Calculated properties

| formula | case | functional | remark | result |
|---|---|---|---|---|
| amorphous phase of In-Ga-Zn-O with 1:1:2 cation stoichiometry | O atom (bonded to 1 Ga and 3 Zn; 2.97 Å from the defect) at an O vacancy (charge +2; the missing O was bonded to 1 In and 3 Zn; nearest metals Zn at 2.0 Å, Zn at 2.0 Å, Zn at 2.3 Å, In at 2.4 Å and In at 3.3 Å) | r2SCAN | such values missed their lab check; a learned potential made the glass; includes a lasting rearrangement of the glass | quadrupole coupling C_Q of ¹⁷O -2.87 MHz; field-gradient asymmetry η 0.75 |
| amorphous phase of In-Ga-Zn-O with 3:2:1 cation stoichiometry | O atom (bonded to 1 In, 1 Ga and 1 Zn; 3.07 Å from the defect) at an O vacancy holding one H (charge +1; as H on metal; the missing O was bonded to 3 In and 1 Ga; nearest metals In at 1.9 Å, In at 2.2 Å, In at 2.6 Å, Ga at 2.7 Å and In at 3.8 Å) | HSE06 on r2SCAN geometries | such values missed their lab check; a learned potential made the glass | quadrupole coupling C_Q of ¹⁷O 5.65 MHz |
| underdense amorphous InGaZnO$_{4}$ of density 4.75 g/cm³ | O atom (bonded to 2 In and 1 Ga at 1.83 to 2.21 Å), no defects, quench #8 | LAK on r2SCAN geometries | such values missed their lab check; a learned potential made the glass | quadrupole coupling C_Q of ¹⁷O 4.69 MHz |
| amorphous phase of In-Ga-Zn-O with 1:1:4 cation stoichiometry | O atom (bonded to 1 In and 4 Zn; to 1 In and 3 Zn without the defect; 2.76 Å from the defect) at an O vacancy holding two H (charge +2; as one H on metal and a hydroxyl; the missing O was bonded to 1 In and 3 Zn; nearest metals Zn at 1.9 Å, Zn at 2.0 Å, Zn at 2.4 Å, In at 2.6 Å and Ga at 3.1 Å) | HSE06 on r2SCAN geometries | such values missed their lab check; a learned potential made the glass | quadrupole coupling C_Q of ¹⁷O 3.71 MHz |